First-principles data

[r²SCAN] Zr in P6₃/mmc, hexagonal, vacancy-trapped nitrogen, N next to 5 Zr: closest N-Zr contact = 2.19 angstrom, offset of the nitrogen atom from the closest occupied zirconium site (perfect-crystal position) = 2.17 angstrom, d(N–nearest vacant Zr site) = 2.4 angstrom